First-principles data

Calculations on hexagonal AgNd3SiS7 (space group #173) with r2SCAN+rVV10 yield an atomic volume of 21.8 Å^3/atom.

With r2SCAN+rVV10, we obtain for rhombohedral InScTe3 (space group #160) an atomic volume of 33.1 Å^3/atom.

With DFT-HSE06, we obtain for tetragonal Ga20CuAg3S32 (space group #121) an atomic volume of 21.8 Å^3/atom.

Calculations on tetragonal Al3CdSr (space group #107) with DFT-r2SCAN yield an atomic volume of 22.8 Å^3/atom.